Computed values

1. HfO2-on-SiO2 dielectric stack on the (001) surface of silicon, added Br atom (bonded to 1 Si at 2.24 Å; 0.4 Å into the amorphous SiO2 from the Si/SiO2 interface at the channel's upper face) at a Si dangling bond (backed by two Si and one O) with added Br (charge 0; 0.2 Å into the Si from the Si/SiO2 interface at the channel's upper face) in a stack: HSE06 (remark: one small model of the interface) intrinsic-atomic-orbital (IAO) charge of Br (ground state) -0.20 e